MgPbLi2O4 (I-4m2); r²SCAN with spin–orbit coupling; valence spin splitting 22 meV; valence spin splitting coefficient α 0.18 eV Å; conduction spin splitting 0.00 meV
Rb3TlI4 (I4/mmm); r²SCAN with spin–orbit coupling; valence spin splitting 0.00 meV; valence spin splitting coefficient α 0.00 eV Å; conduction spin splitting 0.00 meV; conduction spin splitting coefficient α 0.00 eV Å
GaLi3Fr2O4 (Ibam); r²SCAN with spin–orbit coupling; valence spin splitting 0.00 meV; valence spin splitting coefficient α 0.00 eV Å; conduction spin splitting 0.00 meV; conduction spin splitting coefficient α 0.00 eV Å
Ba2As2Te5 (P21); r²SCAN with spin–orbit coupling; valence spin splitting 18 meV; conduction spin splitting 0.00 meV; conduction spin splitting coefficient α 0.11 eV Å
germanium monoxide (I4/m); r²SCAN with spin–orbit coupling; valence spin splitting 0.00 meV; valence spin splitting coefficient α 0.00 eV Å; conduction spin splitting 0.00 meV; conduction spin splitting coefficient α 0.00 eV Å
Ba4P2O (Cmce); r²SCAN with spin–orbit coupling; valence spin splitting 0.00 meV; valence spin splitting coefficient α 0.00 eV Å; conduction spin splitting 0.00 meV; conduction spin splitting coefficient α 0.00 eV Å
Ba2Ge5Si3O18 (P-6); r²SCAN with spin–orbit coupling; valence spin splitting 1 meV; conduction spin splitting 0.00 meV
HgCaBr2 (R-3m); r²SCAN with spin–orbit coupling; valence spin splitting 0.00 meV; valence spin splitting coefficient α 0.00 eV Å; conduction spin splitting 0.00 meV; conduction spin splitting coefficient α 0.00 eV Å
C5H10N2S5 (P-1); r²SCAN with spin–orbit coupling; valence spin splitting 0.00 meV; valence spin splitting coefficient α 0.00 eV Å; conduction spin splitting 0.00 meV; conduction spin splitting coefficient α 0.00 eV Å
SnBa2S5 (P21/c); r²SCAN with spin–orbit coupling; valence spin splitting 0.00 meV; valence spin splitting coefficient α 0.00 eV Å; conduction spin splitting 0.00 meV; conduction spin splitting coefficient α 0.00 eV Å
Cd2KCs2Br7 (I4/mmm); r²SCAN with spin–orbit coupling; valence spin splitting 0.00 meV; valence spin splitting coefficient α 0.00 eV Å; conduction spin splitting 0.00 meV; conduction spin splitting coefficient α 0.00 eV Å
IrTe8I5 (P-1); r²SCAN with spin–orbit coupling; valence spin splitting 0.00 meV; valence spin splitting coefficient α 0.00 eV Å; conduction spin splitting 0.00 meV; conduction spin splitting coefficient α 0.00 eV Å
CsSbSe2 (P21/c); r²SCAN with spin–orbit coupling; valence spin splitting 0.00 meV; valence spin splitting coefficient α 0.00 eV Å; conduction spin splitting 0.00 meV; conduction spin splitting coefficient α 0.00 eV Å
HgSr2SbP (Cmc21); r²SCAN with spin–orbit coupling; valence spin splitting 16 meV; valence spin splitting coefficient α 0.57 eV Å; conduction spin splitting 21 meV; conduction spin splitting coefficient α 0.75 eV Å
Cs2KTlF6 (C2/m); r²SCAN with spin–orbit coupling; valence spin splitting 0.00 meV; valence spin splitting coefficient α 0.00 eV Å; conduction spin splitting 0.00 meV; conduction spin splitting coefficient α 0.00 eV Å
C5H10N3O4P (P-1); r²SCAN with spin–orbit coupling; valence spin splitting 0.00 meV; valence spin splitting coefficient α 0.00 eV Å; conduction spin splitting 0.00 meV; conduction spin splitting coefficient α 0.00 eV Å
NaSb5O8 (P-1); r²SCAN with spin–orbit coupling; valence spin splitting 0.00 meV; valence spin splitting coefficient α 0.00 eV Å; conduction spin splitting 0.00 meV; conduction spin splitting coefficient α 0.00 eV Å
β-aluminum telluride (P21/c); r²SCAN with spin–orbit coupling; valence spin splitting 0.00 meV; valence spin splitting coefficient α 0.00 eV Å; conduction spin splitting 0.00 meV; conduction spin splitting coefficient α 0.00 eV Å
B3AsO6 (C2); r²SCAN with spin–orbit coupling; valence spin splitting 3 meV; conduction spin splitting 18 meV; conduction spin splitting coefficient α 0.13 eV Å
C20H10F2N2O2 (P-1); r²SCAN with spin–orbit coupling; valence spin splitting 0.00 meV; valence spin splitting coefficient α 0.00 eV Å; conduction spin splitting 0.00 meV; conduction spin splitting coefficient α 0.00 eV Å
SrUO8Te2 (C2/m); r²SCAN with spin–orbit coupling; valence spin splitting 0.00 meV; valence spin splitting coefficient α 0.00 eV Å; conduction spin splitting 0.00 meV; conduction spin splitting coefficient α 0.00 eV Å
SeF (P1); r²SCAN with spin–orbit coupling; valence spin splitting 180 meV; conduction spin splitting 9 meV; conduction spin splitting coefficient α 0.15 eV Å
TaCa2Na3O6 (Fddd); r²SCAN with spin–orbit coupling; valence spin splitting 0.00 meV; valence spin splitting coefficient α 0.00 eV Å; conduction spin splitting 0.00 meV; conduction spin splitting coefficient α 0.00 eV Å
KZn(HSO4)(SO4)·2H2O (P1); r²SCAN with spin–orbit coupling; valence spin splitting 0.00 meV; conduction spin splitting 0.00 meV